We ran PBEsol + transition-state theory with r2SCAN vibrations on rhombohedral Al5 Mo1 in R-3c (0.2 at.% Al-rich) (remark: the same calculation in r2SCAN missed its lab check on diffusion in compounds; a lower path may exist) and found that its local Arrhenius slope −kB ∂ln D/∂(1/T) at 300 °C for net-transport, non-tracer D of Mo along c is 4.64 eV, its base-10 logarithm of the net-transport diffusion coefficient of molybdenum along [001], as distinct from its tracer value, in cm²/s at 100 °C is -64.8, its base-10 logarithm of the net-transport diffusion coefficient of molybdenum along [001], as distinct from its tracer value, in cm²/s at 300 °C is -43.0 and its base-10 logarithm of the net-transport diffusion coefficient of molybdenum along [001], as distinct from its tracer value, in cm²/s at 400 °C is -36.9.